{"compound": "ordered Zr0.5Ti0.5Pt3", "space_group": "P6_3/mmc", "method": "r²SCAN", "energy of formation [eV/atom]": -1.00}
{"compound": "Cr4SiSe8", "space_group": "F-43m", "method": "r²SCAN", "energy of formation [eV/atom]": -0.72}